Calculated properties

Boltzmann equation in the hybrid HSE06 run on NiAsO4 (I41md) (remark: without scattering by spins) finished: ratio of the best direction's lattice thermal conductivity to the worst's at 300 K by the Boltzmann equation in HSE06 = 2.91, lattice thermal conductivity in its worst direction at 300 K by the Boltzmann equation in HSE06 = 6.67 W/(m K), mean lattice thermal conductivity in HSE06 at 300 K = 10.9 W/(m K)
r2SCAN+U run on Na2MnTeO6 (R3) finished: density = 4.50 g/cm³, energy above competing phases = 8 meV/atom
r2SCAN+U run on K2WO4 (C2/m) finished: shear modulus = 10 GPa, Young's modulus = 26 GPa
r2SCAN+rVV10 run on Ba3Ge2N2 (20-1) surface (P21/m) finished: surface energy = 0.67 J/m2
r2SCAN+U run on CaLaMnTaO6 (Pc) finished: bulk modulus = 152 GPa
Boltzmann equation in r2SCAN run on Ca3Sn2O7 (Cmc21) finished: share of the lattice thermal conductivity that is tunnelling between modes at 300 K by the Boltzmann equation in r2SCAN = 13.46 %, ratio of the best direction's lattice thermal conductivity to the worst's at 300 K by the Boltzmann equation in r2SCAN = 1.29, lattice thermal conductivity in its worst direction at 300 K by the Boltzmann equation in r2SCAN = 4.11 W/(m K), mean width of the phonons, as a share of their frequency, in r2SCAN at 300 K = 2.0 %, mean lattice thermal conductivity in r2SCAN at 300 K = 4.76 W/(m K)
r²SCAN run on W2MnB2 (P4/mbm) finished: shear modulus = 207 GPa, Young's modulus = 510 GPa
r²SCAN run on sulvanite-type Cu3TaSe4 finished: lattice thermal conductivity along a at 300 K by the Boltzmann equation in r2SCAN = 5.66 W/(m K), lattice thermal conductivity along b at 300 K by the Boltzmann equation in r2SCAN = 5.66 W/(m K), lattice thermal conductivity along c at 300 K by the Boltzmann equation in r2SCAN = 5.66 W/(m K), free path beyond which half of the heat is carried at 300 K by the Boltzmann equation in r2SCAN = 152.8 nm, mean lattice thermal conductivity with one isotope of each element at 300 K by the Boltzmann equation in r2SCAN = 5.71 W/(m K), share of the heat-carrying phonons' scattering that is by four-phonon collisions at 300 K by the Boltzmann equation in r2SCAN = 10.1 %
HSE run on CdGaAsS (R3m) finished: volume = 24.1 Å³/atom
r2SCAN+DMFT at 600 K with a fixed double counting run on Ni2MnSi (Fm-3m) finished: resistivity's change with a tenth of the assumed scattering rate = 20 %, paramagnet's power factor at 600 K by DMFT = 2.6 μW/(cm K²), paramagnet's electronic thermal conductivity at 600 K by DMFT = 14.5 W/(m K)
HSE run on AgMg2AlS4 (Pmn21) finished: magnetic moment = 0.00 μB/atom
r2SCAN, of the electrons alone, at long wavelengths run on BiZn2VO6 (Pnma) finished: birefringence = 0.179, refractive index = 2.112